r²SCAN gives a (10-11) film of Zn4Al (about 10 Å thick ({733} on the underlying cubic axes), with Li for the outermost Zn) (remark: doubtful) a density of states within about 0.2 eV of the Fermi level of 0.355 states/eV per atom.

DFT-LDA gives SnTe2 in R-3m (remark: doubtful: it includes the strain energy of another functional's geometry) an energy of formation of -0.1 eV per atom.